DFT results

| Formula | Space group | Method | Result |
|---|---|---|---|
| orthorhombic Ba-Ni-Sn compound BaNiSn2 | Cmmm | DFT-r2SCAN | absorption of a small sphere in water (400 to 700 nm) 21 μm²/μm³; absorption of a small sphere in water (700 to 1350 nm) 7.9 μm²/μm³ |
| orthorhombic gadolinium niobium germanide (Gd2Nb3Ge4) | Pnma | DFT-r2SCAN | states at the Fermi level 0.34 per eV per atom |
| tetragonal Ni2Pt2GeSi | P4mm | DFT-r2SCAN | nearest neighbours (Ni–Si) 2.30 Å; nearest neighbours (Pt–Si) 2.35 Å; nearest neighbours (Ni–Ge) 2.37 Å; nearest neighbours (Pt–Ge) 2.45 Å |
| NaTlCe2Te4 | P2/m | r2SCAN+rVV10 | nearest neighbours (Ce–Te) 3.18 Å; nearest neighbours (Na–Te) 3.35 Å; nearest neighbours (Tl–Te) 3.39 Å |
| hexagonal Sr-Mg-Sn compound Sr2Mg6Sn3 | P-62m | DFT-r2SCAN | energy of formation -0.38 eV per atom |
| trigonal cerium manganese bromide (CeMnBr6) | P-31m | r2SCAN+U+rVV10 shifted to the HSE06 gap | refractive index at 589 nm (across c) 2.21; refractive index at 589 nm (along c) 2.91 |
| orthorhombic calcium aluminum silicide (Ca8Al2Si) | Immm | DFT-r2SCAN | net moment 0.13 μB per atom |
| SrGa2TiO6 | C2/c | DFT-r2SCAN | quadrupole coupling size (Ga) 4.67 MHz; highest NQR line (Ga) 2.44 MHz; field gradient Vzz (Ti) -7.44 ×10²¹ V/m²; field gradient's asymmetry (Ti) 0.54; quadrupole coupling size (Ti) 44.5 MHz; highest NQR line (Ti) 9.24 MHz |
| orthorhombic Ti-Co-Pd compound Ti5CoPd4 | Pmm2 | DFT-r2SCAN | nearest neighbours (Ti–Ti) 2.61 Å; nearest neighbours (Ti–Co) 2.65 Å; nearest neighbours (Ti–Pd) 2.74 Å |
| orthorhombic sodium lithium gold selenide (Na2LiAuSe2) | Ibam | DFT-r2SCAN | volume 23.5 Å³ per atom |
| orthorhombic cobalt telluride (Co2Te) | Cmcm | r2SCAN+rVV10 | site moments (Te) -0.05 μB |
| triclinic lithium chromium uranium sulfide (Li3CrU2S6) | P-1 | DFT-r2SCAN | effective density of valence states at 300 K 5.6e+19 per cm³; distance to the next valence band of its spin 0.37 eV; distance to the valence top of the other spin 2.46 eV |